DFT results

| Compound | Symmetry | Theory | Result |
|---|---|---|---|
| MgZnCd2Te3Se | Cm | r2SCAN | volume per atom 31.4 A^3/atom |
| LiCuTe | F-43m | PBEsol | bulk elastic modulus 54 GPa |
| HfAgCuIn | F-43m | LDA | mean density of states in a window of roughly ±0.2 eV centred on EF 0.334 states/eV per atom; average Fermi velocity 7.156 10⁵ m/s |
| Mg4PtCuGe2 | P-6m2 | r2SCAN+SOC | mean density of states in a window of roughly ±0.2 eV centred on EF 0.309 states/eV per atom |